formula; symmetry; system; theory; remark; Einstein frequency along the stiffest axis (all other atoms fixed) [cm-1]; Einstein wavenumber along the intermediate principal axis (all other atoms fixed) [cm-1]; lowest principal Einstein frequency of the atom with the rest of the lattice held fixed [cm-1]
4H-CSi; #186; (Mg_{Si} + F_{i}) complex, 4H polytype, charge 0, Cs symmetry, atom: the defect's F, with 1 C and 1 Mg as neighbours; r2SCAN meta-GGA; -; 767; 274; 147
monoclinic ZrO2; P21/c; Ge on Zr's site next to interstitial O, charge 0, at a 4-fold site of O, C1 symmetry, atom: the defect's O, with 1 O, 1 Ge and 2 Zr as neighbours; r2SCAN meta-GGA; the structure may be metastable in r2SCAN; 719; 550; 245
h-BN; -; (O_{N} + O_{N}) complex, at the measured lattice, charge -1, C1 symmetry, atom: the defect's O with the shorter distance to its nearest B, with 2 B as neighbours; r2SCAN meta-GGA; -; 959; 687; 322
diamond-cubic Ge; Fd-3m; B on Ge's site next to interstitial Li, at the measured lattice, charge 0, C3v symmetry, atom: the defect's Li, with 1 B and 9 Ge as neighbours; r2SCAN meta-GGA; may depend on the cell's size and k-points; 372; 369; 349
hexagonal La2O3; P-3m1; N on O's site next to a vacancy of La, charge +1, at a 4-fold site of O, C1 symmetry, atom: the defect's N, with 2 O and 3 La as neighbours; r2SCAN meta-GGA; -; 836; 654; 160
wurtzite GaN; #186; (B_{Ga} + Fe_{Ga}) complex, charge 0, C1 symmetry, atom: the defect's B, with 4 N as neighbours; r2SCAN meta-GGA; -; 627; 621; 606
theta-Al2O3; -; (Ga_{Al} + Si_{Al}) complex, charge +1, C1 symmetry, atom: the defect's Si, with 4 O as neighbours; r2SCAN meta-GGA; -; 682; 657; 611
ZB AsGa; -; (N_{As} + V_{As}) complex, charge +3, Cs symmetry, atom: the defect's N, with 4 Ga as neighbours; r2SCAN meta-GGA; -; 514; 437; 394